Simulation summary

crystal & symmetry & case & theory & remark & result \\
\hline
the reaction C2H2* → 2 CH* on Ru/Si-terminated CsCl-type RuSi(110) precovered with 14.4 Si per nm² & - & 0.97 nm² cell & harmonic transition-state theory on r2SCAN+rVV10//rev-vdW-DF2 & the same calculation in rev-vdW-DF2 missed its lab check on clean surfaces' barriers; the barrier may be too high, as the path starts above the reactants' lowest state; the surface itself rearranges & log10 of the reaction probability per collision from the gas (300 °C) 0.0 \\
Al1 C1 V2 & P6$_3$/mmc & vacancy-mediated Li diffusion, on Al's site, paired with a vacancy of Al & r2SCAN & - & magnetic moment of Li (at the transition state) 0 μB; relaxation volume (at the transition state) 2.4 Å³; shortest Li-V distance (at the transition state) 2.74 Å; shortest Li-Al distance (at the transition state) 2.79 Å \\
layer of atomic F on the Mo/Si-terminated tetragonal MoSi2(110) surface & - & 9.3 F atoms/nm² & RPBE on rescaled rev-vdW-DF2 geometries & the same calculation in rev-vdW-DF2 missed its lab check on pure metals; metastable, as a structure with a displaced host atom lies lower & mean adsorption energy per F atom (F taken from gaseous HF minus ½ H2, negative if exothermic) -0.54 eV \\
clean (111) surface of iridium & - & band of the symmetric C-H stretch of CH3 bonded to Al and Ir (one mode per cell) at the reacting site before the step Cl* + AlMe2* → AlMe2Cl (earlier: AlMe2Cl monomer dissociates at its bond to Cl), 1.0 nm² cell & PBEsol & - & mean length of the stretching bonds 1.111 Å \\
a Ge vacancy near the interface of GeO2 on Ge(001) & - & 0.9 Å into the Ge from interface 1, at a site bonded to 2 Ge + 2 O & HISS & one site in one model; one charge is only metastable; the defect moves or rebonds away from this site; includes a wider rearrangement of the stack; the carrier is trapped on other atoms nearby; not converged with the cell's size; the same calculation in HSE06 missed its lab check & transition level above valence band of Ge (0/-1) 1.45 eV \\
polar orthorhombic (Pca21) Hf0.25Zr0.75O2 with Sc on 12.5% of the cation sites and compensating vacancies on 3.12% of the O sites & - & stress-free, one quasi-random Zr21Hf7Sc4O62 cell & r2SCAN+rVV10 & - & mean static permittivity (at fixed strain) 30.6; static permittivity along the long axis a (at fixed strain) 20.9; static permittivity along b (at fixed strain) 26.0; static permittivity along the polar axis c (at fixed strain) 45.1 \\
amorphous indium zinc oxide with an atomic In:Zn ratio of 1:1 & - & O atom (bonded to 1 In and 3 Zn at 1.96 to 2.11 Å), defect-free, quenched sample 6 & HSE06 on r2SCAN geometries & such values missed their lab check; a learned potential made the glass & quadrupole coupling C_Q of ¹⁷O 1.92 MHz \\
gaseous AlOCl & - & name: chlorooxoaluminium & binary-encounter-Bethe (BEB) theory on G0W0 levels//ωB97X-D3(BJ) & not checked against measurements & electron energy at the peak of the ionization cross section 72 eV \\
amorphous gallium zinc oxide with an atomic Ga:Zn ratio of 5:1 & - & 13 non-hydroxyl O atoms (those within 4 Å of the defect) at interstitial H (charge +1; as a hydroxyl; nearest metals Ga at 2.4 Å, Zn at 2.6 Å, Ga at 2.6 Å, Zn at 3.1 Å and Ga at 3.1 Å) & r2SCAN & not checked against measurements; a learned potential made the glass; includes a lasting rearrangement of the glass; without the cell's charged background, about 0.2 eV higher per unit of positive charge & mean initial-state O 1s binding-energy shift (relative to the same atoms without the defect) 0.15 eV \\
wurtzite GaN & P63mc & interstitial Ir, charge +2, spin 1/2, about Cs symmetry, nucleus: Ga with 4 N at 1.92 to 1.96 Å, 5.45 Å from the atom with the most spin & DD-PBE0 on HSE06 geometries & this charge is never the stable one; the isotropic part lacks core polarization & isotropic ⁶⁹Ga hyperfine coupling a 4.91 MHz; axial ⁶⁹Ga hyperfine coupling b (A∥ = a + 2b) 2.10 MHz \\
the gas-phase silylation Ni(Me-amd)2 + SiH4 → Ni(Me-amd)(SiH3) + HMe-amd & - & HMe-amd: N,N'-dimethylacetamidine, Me-amd: N,N'-dimethylacetamidinate & ωB97M-V//ωB97X-D3(BJ) & - & Eckart tunneling factor at the highest transition state (100 °C, triplet path) 1; Eckart tunneling factor at the highest transition state (200 °C, triplet path) 1; Eckart tunneling factor at the highest transition state (300 °C, triplet path) 1; Eckart tunneling factor at the highest transition state (400 °C, triplet path) 1 \\
amorphous InGaZnO4 with 6.9 OH per nm² & - & band of the rock of CH3 bonded to Al (the higher in wavenumber of 2 such; 2 modes per cell) at the reacting site before the step O-H* + O-AlMe2* → (O)2AlMe* + CH4 (earlier: AlMe3 monomer binds at O-H and loses Me as CH4), 1.2 nm² cell & rev-vdW-DF2 & such values missed their lab check in r2SCAN+rVV10; one small patch, and a learned potential made the glass & harmonic wavenumber (intensity-weighted mean) 686 cm-1 \\